| Crystal | Theory | Remark | Thermodynamic energy threshold E_thr at 0 K [eV] |
|---|---|---|---|
| reaction GaFCl2(g) + e⁻ → GaFCl⁺(g) + Cl⁻(g) + e⁻ | CCSD(T)//ωB97X-D3(BJ) | not checked against measurements | 9.26 |